[r²SCAN] CdMg2ZnS3Se in Cm, monoclinic, -1.2% (001) biaxial strain: conduction-band effective mass = 0.22 mₑ
[LDA] MgZnSe2 in R3m, +1.5% biaxial strain in the (0001) plane, other dimensions held (remark: without LO-TO splitting): top zone-centre optical mode = 290 1/cm
[GLLB-SC] PbTi2SnO6 in P4mm, tetragonal (remark: doubtful): conduction-band effective mass = 1.22 mₑ
[GLLB-SC] spinel zirconium(IV) nitride: calculated Eg = 2.03 eV; vs experimental value: Zr3N4 (cubic Th3P4 type, I-43d): band gap = 1.6 eV (direct; spectroscopy combined with theory, soft X-ray spectroscopy)